Calculated properties

Rh<sub>6</sub>Pt (space group #12), +0.8% uniaxial strain along [010] by r2SCAN -> longest distance from Rh to its first shell of neighbours 2.738 Å, mean transverse strain -0.251 %
Mn3Ni2IrSi6 (space group C2/m) by HSE12s -> volume 10.9 Å³/atom
Ti<sub>8</sub>Co<sub>6</sub>PdPt (space group #10) by AM05 -> density of states within about 0.4 eV of the Fermi level 1.337 states/eV per atom, spin polarisation near the Fermi level 1.59 %, largest spin moment on one atom 0.731 μB
NbCr<sub>6</sub>Mo (space group #123) by vdW-DF3-opt1 -> density of states within about 0.2 eV of the Fermi level 0.564 states/eV per atom
MoReS2Te2 (space group Imm2), +0.8% biaxial strain in the (001) plane by r2SCAN -> lattice constant a 7.082 Å, lattice constant b 7.409 Å, lattice constant c 10.22 Å, density 7.452 g/cm³, mean distance to the nearest neighbour 2.496 Å, shortest distance from Te to its first shell of neighbours 2.794 Å
Ta<sub>2</sub>MoRe (space group #225) by PBEsol -> volume 16.1 Å³/atom
CrZn<sub>12</sub> (space group #204), on the lattice of CrAl12 by PBEsol -> bulk modulus 50 GPa
TiVGe4 (space group F222), +1.6% biaxial strain in the (001) plane by r2SCAN -> lattice constant a 5.003 Å, lattice constant b 8.640 Å, lattice constant c 8.599 Å, density 6.957 g/cm³, mean distance to the nearest neighbour 2.588 Å, shortest distance from Ti to its first shell of neighbours 2.586 Å
Ti3Mg5 (space group Pmmm) by AM05 -> net moment 0.13 μB/atom
TaCo<sub>2</sub> (space group #227), +1.5% biaxial strain in the (001) plane by HISS -> density of states within about 0.2 eV of the Fermi level 0.610 states/eV per atom, spin polarisation near the Fermi level 25.50 %, largest spin moment on one atom 2.004 μB
Ag2IrCl6 (silver iridium chloride) (space group R-3) by HSE06+D3(BJ) -> volume 21.8 Å³/atom
AuPd3 (space group Cmmm), at 6 GPa by MS2 -> density of states within about 0.2 eV of the Fermi level 1.402 states/eV per atom, mean Fermi velocity 2.875 10⁵ m/s